First-principles data

## AlPdPt$_6$ in P4/mmm, neutral Pt on the Al site, pure-element reservoirs, 32-atom supercell
MS-B86bl results
formation energy: 3.01 eV

## Ge$_4$HfN$_8$Si in R3m, neutral Ge vacancy (4-fold site), pure-element reservoirs, 28-atom supercell
DFT (PBEsol) results
formation energy: 8.26 eV

## MgHfO3 in R-3, neutral Xe interstitial, 70-atom cell, from the pure elements
DFT (PBEsol) results
remark: doubtful: the cell isn't fully relaxed
formation energy: 9.53 eV

## double perovskite La$_2$LiO$_6$Ru, neutral H interstitial defect, pure-element reservoirs, 40-atom supercell
BEEF-vdW results
remark: not the ground state; doubtful: it includes the strain energy of another functional's geometry
formation energy: 0.09 eV

## GaAl7P3As5 in Pm, neutral Al vacancy (site 7 of 7), 32-atom cell, from the pure elements
DFT (PBEsol) results
formation energy: 4.16 eV

## Hf3AlC2 MAX phase in P63/mmc, neutral Al vacancy, 36-atom cell, from the pure elements
hybrid DFT (HSE06) results
remark: doubtful: it includes the strain energy of another functional's geometry
formation energy: 3.24 eV

## Ni$_2$ScZn$_{10}$ in P$\bar{1}$, neutral Sc on the Ni site (site 2 of 2), pure-element reservoirs, 26-atom supercell
optB88-vdW results
remark: doubtful: it includes the strain energy of another functional's geometry
formation energy: 1.02 eV

## CdI2, neutral I vacancy in a sheet, 36-atom cell, I-rich
mBEEF results
remark: doubtful: it includes the strain energy of another functional's geometry
formation energy: 2.58 eV

## La3Pt7Ag2 in C2/m, neutral La vacancy (20-fold site), 36-atom cell, from the pure elements
DFT (r2SCAN) results
formation energy: 2.62 eV

## Li2MnF5 in C2/c, neutral Li vacancy, 32-atom cell, from the pure elements
DFT (PBEsol) results
formation energy: 3.80 eV

## AgCl$_3$Cs in I4/mmm, neutral Ag vacancy (6-fold site), pure-element reservoirs, 40-atom supercell
DFT (r2SCAN) results
formation energy: 1.86 eV

## AsGa$_3$InSb$_3$ in Cm, neutral Sb vacancy (next to 5 Ga and 2 Sb), pure-element reservoirs, 32-atom supercell
mBEEF results
remark: doubtful: it includes the strain energy of another functional's geometry
formation energy: 0.61 eV

## PdRh$_2$Zn$_3$ in P4/mmm, neutral H interstitial defect, pure-element reservoirs, 24-atom supercell
DFT (r2SCAN) results
formation energy: 0.25 eV

## Cs2KInBr4 in P2/m, neutral K interstitial, 32-atom cell, from the pure elements
DFT (r2SCAN) results
remark: doubtful: it includes the strain energy of another functional's geometry
formation energy: 0.63 eV

## ordered Sn$_{0.1}$Ge$_{0.3}$Si$_{0.6}$ in I$\bar{4}$m2, neutral Ge vacancy (site 1 of 2), pure-element reservoirs, 30-atom supercell
DFT-LDA results
remark: doubtful: it includes the strain energy of another functional's geometry
formation energy: 3.52 eV

## ordered ScAs$_{0.5}$Sb$_{0.5}$ in P6$_3$/mmc, neutral As on the Sb site, pure-element reservoirs, 32-atom supercell
DFT (PBEsol) results
formation energy: -0.57 eV

## Al$_2$IrMo$_{12}$Ni in Pmm2, neutral Al vacancy (site 1 of 2), pure-element reservoirs, 32-atom supercell
DFT-LDA results
remark: doubtful: it includes the strain energy of another functional's geometry
formation energy: 4.25 eV

## CaIn$_3$Pd$_4$Sr$_2$ in P$\bar{4}$m2, neutral Pd vacancy (site 2 of 3), pure-element reservoirs, 30-atom supercell
hybrid DFT (HSE06) results
remark: doubtful: it includes the strain energy of another functional's geometry
formation energy: 1.16 eV

## C$_3$Ta$_2$Zr in C2/c, neutral H interstitial defect, pure-element reservoirs, 36-atom supercell
DFT (PBEsol) results
formation energy: 1.52 eV

## Co$_3$MnSe$_4$ in P$\bar{4}$3m, neutral Mn on the Co site, pure-element reservoirs, 32-atom supercell
PET-OMat-S (machine-learned potential) results
formation energy: -0.01 eV

## AlIn$_6$Sb$_7$ in R3, neutral Sb vacancy (site 3 of 3), pure-element reservoirs, 42-atom supercell
PET-OMat-S (machine-learned potential) results
formation energy: 2.33 eV

## Mn2CoPtNi2Al2 in P-4m2, neutral Al-on-Pt antisite, 32-atom cell, from the pure elements
optPBE-vdW results
remark: doubtful: it includes the strain energy of another functional's geometry
formation energy: 1.13 eV

## Mo$_2$N$_3$Zr in P6$_3$/mcm, neutral Mo vacancy, pure-element reservoirs, 36-atom supercell
WC results
remark: doubtful: it includes the strain energy of another functional's geometry
formation energy: 1.50 eV

## CaPd$_3$S$_4$ in Pm$\bar{3}$n, neutral Pd vacancy, pure-element reservoirs, 32-atom supercell
LAK results
remark: doubtful: it includes the strain energy of another functional's geometry
formation energy: 2.61 eV

## Au$_2$InMg$_3$ in Pmc2$_1$, neutral In vacancy, pure-element reservoirs, 24-atom supercell
hybrid DFT (HSE06) results
remark: doubtful: it includes the strain energy of another functional's geometry
formation energy: 0.78 eV

## Al$_{16}$Ni$_7$Ti$_6$ in Fm$\bar{3}$m, neutral Ni vacancy (site 1 of 2), pure-element reservoirs, 29-atom supercell
DFT (PBEsol) results
formation energy: 1.75 eV

## hexagonal Laves phase Be$_2$W, neutral W vacancy, supercell of 36 atoms, under beryllium-rich conditions
PET-OMAD-S (machine-learned potential) results
formation energy: 3.01 eV

## CoNiP$_4$W$_2$ in P$\bar{3}$m1, neutral Ni on the Co site, pure-element reservoirs, 32-atom supercell
DFT (PBEsol) results
formation energy: 0.28 eV

## Pd$_8$Rh in I4/mmm, neutral Rh on the Pd site (next to 10 Pd and 2 Rh), supercell of 27 atoms, under rhodium-rich conditions
r2SCAN+SOC results
remark: doubtful: it includes the strain energy of another functional's geometry
formation energy: 0.29 eV

## TiCoNi2Al4 in P4/mmm, neutral H interstitial, 32-atom cell, from the pure elements
hybrid DFT (HSE06) results
remark: doubtful: it includes the strain energy of another functional's geometry
formation energy: 0.11 eV

## B$_2$Pt$_5$ in P$\bar{1}$, neutral B vacancy, supercell of 28 atoms, under boron-rich conditions
hybrid DFT (HSE06) results
remark: doubtful: it includes the strain energy of another functional's geometry
formation energy: 1.20 eV

## BiInTi$_6$ in Pm$\bar{3}$, neutral He interstitial defect, pure-element reservoirs, 32-atom supercell
hybrid DFT (HSE06) results
remark: doubtful: it includes the strain energy of another functional's geometry
formation energy: 2.64 eV